Simulation summary

According to r2SCAN+rVV10, dimethylbis(methylcyclopentadienyl)hafnium adsorbed on a full inhibitor layer of acetic acid (bound by AcOH → C2H3O2* + ½ H2; 7.4 per nm²), less one molecule per cell, on clean W(110) (1.48 nm² periodic slab model) (remark: its electronic state is in doubt) has a min. d(H···H) between adsorbate and inhibitor of 2.31 Å, a precursor Hf height above the top non-hydrogen atom of the undisturbed layer of 4.4 Å and a sum of the Bader net atomic charges over the adsorbed molecule of 0.01 e.

According to r2SCAN+rVV10, bis(ethylcyclopentadienyl)ruthenium adsorbed on a full inhibitor layer of (dimethylamino)trimethylsilane (bound by SiMe3(NMe2) → SiC5H14N* + ½ H2; 2.0 per nm²) on bare Cu(100) (1.01 nm² cell) (remark: crowded by its periodic images) has a min. d(H···H) between adsorbate and inhibitor of 2.28 Å, a precursor Ru height above the top non-hydrogen atom of the undisturbed layer of 1.8 Å and a sum of the Bader net atomic charges over the adsorbed molecule of 0.00 e.